- neutral N atom interacting with a neutral Mg atom in vacuum, lowest electronic state found, spin-unrestricted: scalar-relativistic MP2 (remark: unlike r2SCAN's) net unpaired electron count at an internuclear distance of 1.8 Å 3
- amorphous Al2O3 with 7.2 OH/nm², reaction W(CO)6 → W(CO)5* + CO at a full inhibitor layer of (dimethylamino)trimethylsilane (bound by SiMe3(NMe2) + H* → SiC3H9* + C2H7N; 2.7 per nm²), 1.11 nm² cell, gas at 10 Pa: transition-state theory on ωB97M-V//r²SCAN+rVV10 (remark: not checked against measurements; one patch of a glass that a learned potential made; the slab has a lower form; with estimated vibrations) log10 of the site-normalised net rate (s⁻¹) at 150 °C, parallel reactions not considered -26.6, log10 of the site-normalised net rate (s⁻¹) at 250 °C, parallel reactions not considered -21.7, log10 of the site-normalised net rate (s⁻¹) at 350 °C, parallel reactions not considered -18.3
- sphalerite-structure Al0.67Sc0.33N:In (8.33 at.% of cations), stress-free, one quasi-random Al28Sc16In4N48 cell: PBEsol (remark: not checked against measurements) ΔE relative to wurtzite 88.6 meV per formula unit
- amorphous mixed oxide of indium, gallium and zinc in the atomic proportions 3:1:2, In atom (neighbours O at 2.14, 2.15, 2.20, 2.25 and 2.26 Å; H at 1.78 Å; nearest metal Zn at 3.00 Å; 1.78 Å from the defect) at interstitial H (charge -1; as H on metal; nearest metals In at 1.8 Å, Ga at 2.2 Å, Zn at 2.3 Å, In at 3.1 Å and In at 3.3 Å): HSE06 on r²SCAN geometries (remark: such values missed their lab check, which had only other elements; a learned potential made the glass; usually not the lowest form at this charge) ¹¹⁵In NMR quadrupolar coupling parameter C_Q -244 MHz, electric field gradient asymmetry parameter 0.63
- wurtzite ZnO (space group No. 186), copper dopant on a zinc site complexed with a nitrogen dopant on an oxygen site (CuZn–NO), charge 0, spin 1, about C1 symmetry, nucleus: Cu with 1 N at 1.82 Å and 3 O at 1.98 to 2.02 Å, part of the defect and with the most spin: PBEsol on HSE06 geometries (remark: not checked against measurements) ⁶³Cu NQCC (eQV_zz/h) -77.5 MHz
- indium zinc oxide (amorphous, 1 In per 1 Zn), O atom (bonded to 2 In and 2 Zn at 1.97 to 2.23 Å), defect-free, quenched sample 3: r²SCAN with semicore states (remark: such values missed their lab check; a learned potential made the glass) nuclear quadrupole coupling constant C_Q of ¹⁷O -1.81 MHz
- oxygen vacancy in amorphous In–Ga–O (In:Ga = 3:1), 180-atom sample no. 6: HSE06 (remark: a learned potential made the glass; not checked against measurements; the RPA puts such levels lower in energy) E_CBM − ε(+2/0), each charge state in its own ground-state site -0.35 eV
- α-cristobalite SiO2(101) with 4.9 single silanols per nm², C atom (in C2H7O2Si; bonded to 3 H and Si; one of 2 alike) of the adsorbed product of the step O-SiMe2(NMe2)* + H2O2 → O-SiMe2(OOH)* + HNMe2 (earlier: SiMe2(NMe2)2 binds at O-H and loses NMe2 as HNMe2), coverage 0.61 per nm²: r²SCAN ΔSCF on r²SCAN+rVV10 geometries (remark: its lab check passed, but had no case like this; the product may have lower forms) C 1s core-electron binding energy (CEBE) from the adsorbate-free substrate's vacuum level on a scale anchored to one measured line 289.99 eV
- GaEt3 adsorbed on bare Cu(111), coverage 1.14 per nm², intact: rev-vdW-DF2 (remark: the same calculation in r2SCAN+rVV10 missed its lab check) energy of adsorption, negative when adsorption is favorable -0.94 eV
- the reaction SiI* → I* + Si* on Si-terminated CoSi2(111): RPBE//rev-vdW-DF2 (remark: not checked against measurements) reaction energy at infinite separation of the adsorbed species 0.13 eV
- Mo (space group No. 229), substitutional Cu on the Mo site at an edge dislocation with a ⟨100⟩ Burgers vector, Burgers vector ⟨100⟩, line along ⟨011⟩, glide plane (011), one defect per 8.9 Å of line: r²SCAN on PBEsol geometries (remark: this method missed its lab check in other metals) segregation energy to the dislocation, sign chosen so that positive means attraction 1.71 eV
- interstitial H near the interface of Al2O3 on GaN(0001), 3.7 Å into the amorphous Al2O3 from interface 1, the Ga face, (0001), of GaN against Al2O3, bonded to 1 O at charge +1, bonded to 2 Al at charge -1: HISS (remark: one site in one model; its depth differs with its charge; the same calculation in HSE06 missed its lab check) trap energy ET − EV for the +1/-1 transition, with respect to the GaN valence band 3.16 eV
- HNMe2 adsorbed on Si(111), with one H on each top Si atom, coverage 0.87 per nm², intact: r²SCAN+rVV10 net charge of the adsorbed species by Bader partitioning 0.00 e, adsorption-induced change in vacuum level, ΔE_vac -0.32 eV
- MeSO3H adsorbed on TiN(111), with a full layer of O in the places of the next N, and H on one O in three, coverage 1.08 per nm², intact: r²SCAN+rVV10 (remark: an idealized termination; at best metastable, as a reacted form is lower in r2SCAN+rVV10) shortest O-H···O hydrogen bond length, from the adsorbate's H to the acceptor 1.47 Å, largest O-H bond length change upon adsorption 0.072 Å, largest S-O bond length change upon adsorption -0.046 Å
- bixbyite In2O3(111) with 3.4 bridging OH nm⁻², after F substitution of 2.3 OH nm⁻², 1.78 nm² cell: r²SCAN+rVV10 (remark: from a provisional projection) mean ICOHP per F–In bond, added F with 2 In neighbours -2.89 eV, mean F-In bond order (ICOBI) for added F bonded to 2 In 0.30
- the reaction cyclo[C(CCH)CCHCHCH]* → cyclo[C(C)CCHCHCH]* + CH* on Ni/Si-terminated NiSi(111): harmonic transition-state theory on optB88-vdW//rev-vdW-DF2 (remark: the same calculation in rev-vdW-DF2 missed its lab check on barriers; a much lower path may exist) base-10 logarithm of the forward reaction rate constant in s⁻¹ at 200 °C -8.6, base-10 logarithm of the forward reaction rate constant in s⁻¹ at 300 °C -4.9, base-10 logarithm of the forward reaction rate constant in s⁻¹ at 400 °C -2.2
- Ru(C2H4)(ads) → Ru(ads) + C2H4(ads) on Ru(0001): RPBE//rev-vdW-DF2 (remark: this method puts whole depositions too far uphill) reaction energy at infinite separation of the adsorbed species 0.02 eV
- interstitially segregated O at the Σ3 (111)[1-10] STGB in bcc W, one O atom per 0.17 nm² of boundary, pulled along its normal at 0 K with the lateral lattice held, 30-site bicrystal 4.5 Å across at its narrowest with boundaries 14 Å apart: RPBE (remark: not checked against measurements) change in ideal tensile strength (ITS) with respect to the undoped grain boundary -55.1 %
- the gas-phase dissociative ionization e⁻ + SeOF2 → SeF2 + O⁺ + 2 e⁻: CCSD(T)//ωB97X-D3(BJ) (remark: not checked against measurements) 0 K thermochemical limit for the reaction 18.04 eV
- gas-phase dissociative ionization e⁻ + NHEt → MeCH=NH⁺ + H + 2 e⁻, parent molecule: ethylaminyl radical: ωB97M-V//ωB97X-D3(BJ) (remark: not checked against measurements) 0 K thermochemical limit for the reaction 10.50 eV
- gaseous HNMe2, name: dimethylamine: ωB97M-V//ωB97X-D3(BJ) nitrogen 2p content of the orbital vacated by vertical electron removal 71 %, hydrogen 1s content of the orbital vacated by vertical electron removal 18 %, nitrogen 2s content of the orbital vacated by vertical electron removal 5 %, carbon 2p content of the orbital vacated by vertical electron removal 4 %, RMS radius of the orbital vacated by vertical ionization 1.4 Å
- S in place of one Nb atom 3.3 Å below the Si-terminated NbSi2(10-12) surface, S relaxes off the site: RPBE on rescaled rev-vdW-DF2 geometries (remark: the same calculation in rev-vdW-DF2 missed its lab check on pure metals; metastable, as a structure with a displaced host atom lies lower) substitution energy of S for Nb (S referenced to gas-phase H2S minus H2, Nb to solid Nb) 4.07 eV, segregation energy relative to the equivalent site 4.1 Å below the surface (negative if this site is favored) -0.36 eV
- InGaZnO4 (space group No. 10), silver dopant on a gallium site (AgGa), with its cations ordered, net spin 0 μB at charge 0 and 1 μB at charge -1: r2SCAN (remark: such barriers missed their lab check, and real ones can be far lower) classical electron capture barrier at charge 0 from the configuration coordinate diagram 0.00 eV, Marcus barrier for electron capture in charge state 0 0.01 eV, hole capture barrier Eb (classical, CCD, initial charge state q = -1) 0.02 eV, Eb (Marcus), hole capture, q = -1 0.01 eV
- reaction of the HF2⁻ anion with SiF3–OSiH3 (model compound for SiO2) that cleaves the Si–O linkage in water, 3 further explicit waters, etchant at 1 mol/L, associative path: r²SCAN-D4/SMD//B3LYP-D4 (remark: this method missed its lab check; in ωB97M-V/SMD it lies below a neighboring minimum, so is no barrier from that side) Gibbs free energy of the first transition state (Si-F bond formation and H transfer) relative to the separated reactants at 25 °C 14.0 kJ mol⁻¹, Gibbs free energy of TS3 (H transfer) relative to the separated reactants at 25 °C -48.9 kJ mol⁻¹
- an extra Mo atom in amorphous TiO2, mean over cells' lowest sites: r²SCAN+rVV10 on r²SCAN geometries (remark: not checked against measurements; a learned potential made the glass) transition level (+5/+6) above Ev 2.01 eV
- the reaction RhCl(PF3)2* + Al* → Rh(PF3)2* + AlCl* on Rh(111): harmonic transition-state theory on r²SCAN+rVV10//rev-vdW-DF2 (remark: the same calculation in rev-vdW-DF2 missed its lab check on barriers; the slab's lower magnetic state isn't used) lg(kf/s⁻¹) at 200 °C, site-normalised, unit coverages 10.5, lg(kf/s⁻¹) at 300 °C, site-normalised, unit coverages 11.0, lg(kf/s⁻¹) at 400 °C, site-normalised, unit coverages 11.3
- Al_4 cluster supported on a MoS2 monolayer, lowest form found, unreacted with the surface: PBEsol (remark: the same calculation in r2SCAN+rVV10 missed its lab check; the program warned about an electronic state) detachment energy of one atom to an isolated adatom 1.45 eV
- electron-induced heterolytic cleavage SiF3I → SiF2I⁺ + F⁻ in the gas phase: r²SCAN-D4//ωB97X-D3(BJ) (remark: not checked against measurements) 0 K thermochemical limit for the reaction 11.53 eV
- Ba-doped monoclinic HfO2 (P21/c) with Ba on 3.12% of cation sites and charge-compensating vacancies on 1.56% of O sites, clamped to the polar phase's (111) plane at -2% biaxial strain, in its own lowest orientation, one quasi-random Hf31BaO63 cell: LDA (remark: not checked against measurements; the monoclinic phase is strongly distorted) pseudocubic short-axis length 5.010 Å, bpc (apc ≤ bpc ≤ cpc) 5.094 Å, maximum pseudocubic lattice parameter 5.286 Å
- neutral Zr atom interacting with a neutral Pd atom in vacuum, lowest electronic state found, relative to the separate atoms: scalar-relativistic PBE0 (remark: not checked against measurements) potential energy of interaction with the atoms 0.7 Å apart 902.5 eV, potential energy of interaction with the atoms 0.8 Å apart 534.6 eV, potential energy of interaction with the atoms 0.9 Å apart 315.4 eV, potential energy of interaction with the atoms 1 Å apart 189.2 eV, potential energy of interaction with the atoms 1.1 Å apart 115.5 eV, potential energy of interaction with the atoms 1.2 Å apart 71.11 eV
- amorphous HfO2 with 6.7 OH per nm², tricarbonyl(trimethylenemethane)ruthenium adsorbed on a full inhibitor layer of ethanol (bound by EtOH + OH* → C2H5O* + H2O; 5.9 per nm²), less one molecule per cell,, 1.19 nm² cell, gas at 10 Pa: transition-state theory on optB88-vdW//r²SCAN+rVV10 (remark: not checked against measurements; one patch of a glass that a learned potential made; with estimated vibrations) lg θeq for molecular adsorption at 250 °C, with no reactions considered -6.7
- neutral S atom interacting with a neutral Rb atom in vacuum, lowest electronic state found, relative to the separate atoms: scalar-relativistic MP2 (remark: not checked against measurements) potential energy of interaction with the atoms 1.1 Å apart 81.94 eV, potential energy of interaction with the atoms 1.2 Å apart 53.93 eV, potential energy of interaction with the atoms 1.3 Å apart 35.64 eV, potential energy of interaction with the atoms 1.4 Å apart 23.84 eV, potential energy of interaction with the atoms 1.5 Å apart 16.24 eV, potential energy of interaction with the atoms 1.6 Å apart 11.24 eV